bare Cu(111) versus α-cristobalite SiO2(101) with 4.9 Si-H per nm², initial uptake of HfCl4 with no inhibitor, precursor at 10 Pa
functional: transition-state theory on optB88-vdW//r2SCAN+rVV10 (no better than guessing on published processes)
remark: r2SCAN+rVV10 missed its lab check on sticking probabilities; first steps on ideal surfaces, not a film's selectivity; the limits are for a further step that takes 1 s or no time; this approach missed its lab check on selectivity
lower limit of log10 of the uptake rate on Cu(111) over that on H-terminated cristobalite (150 °C): 5
lower limit of log10 of the uptake rate on Cu(111) over that on H-terminated cristobalite (250 °C): 1.9
lower limit of log10 of the uptake rate on Cu(111) over that on H-terminated cristobalite (350 °C): -0.3
upper limit of log10 of the uptake rate on Cu(111) over that on H-terminated cristobalite (150 °C): 25.2
upper limit of log10 of the uptake rate on Cu(111) over that on H-terminated cristobalite (250 °C): 23.7
upper limit of log10 of the uptake rate on Cu(111) over that on H-terminated cristobalite (350 °C): 22.7